a Ge dangling bond (backed by two Si and one Ge) near the interface of SiO2 on relaxed Si0.25Ge0.75(001) (0.9 Å into the Si0.25Ge0.75 from interface 1, total charge +1, reaction: Ge-H + H in a bond of the channel → bare Ge + H2) was studied in HISS (remark: one path at one site in one model; the same calculation in HSE06 missed its lab check), where its energy of the initial state relative to the neutral dangling bond alone, H2 in the gas and a hole at the valence edge of Si0.25Ge0.75 equals -0.51 eV, its energy of the transition state relative to the neutral dangling bond alone, H2 in the gas and a hole at the valence edge of Si0.25Ge0.75 equals 0.88 eV and its energy of the final state relative to the neutral dangling bond alone, H2 in the gas and a hole at the valence edge of Si0.25Ge0.75 equals 0.25 eV.